First-principles data

disordered RuO<sub>2</sub> adlayer on Ru(0001) with surface OH coverage of 3.8 per nm² (model of native RuOx on Ru), reaction AlMe2(OiPr) → C5H12AlO* + H* (by C-H scission; AlMe2(OiPr) = isopropoxodimethylaluminium), supercell area 1.57 nm², p<sub>gas</sub> = 10 Pa by transition-state theory on r2SCAN+rVV10 (remark: this method missed its lab check on sticking probabilities; a lower, reacted state exists; one patch of a glass that a learned potential made; other bonds change too; the adsorbed molecule has a nearly broken bond; the reference surface relaxed to a lower form; with estimated vibrations) → base-10 logarithm of the Arrhenius A factor for reaction from the adsorbed precursor state in s⁻¹ at 250 °C 13.0, log10 of the rate constant from the adsorbed state in s⁻¹ at 250 °C -5.5
pristine Ru(0001), reaction [C9H22NO3Si]* + Ru(tmm)(CO)3 → [C9H22NO3Si]Ru(tmm)(CO)2* + CO (Ru(tmm)(CO)3 = tricarbonyl(trimethylenemethane)ruthenium) at a full inhibitor layer of (3-aminopropyl)triethoxysilane (bound by APTES → SiC9H22NO3* + ½ H2; 1.3 per nm²), supercell area 1.57 nm², p<sub>gas</sub> = 10 Pa by transition-state theory on r2SCAN+rVV10 (remark: not checked against measurements; from a constrained structure, not a true saddle; with estimated vibrations) → base-10 logarithm of the Arrhenius A factor for reaction from the adsorbed precursor state in s⁻¹ at 250 °C 12.5, log10 of the rate constant from the adsorbed state in s⁻¹ at 250 °C -10.3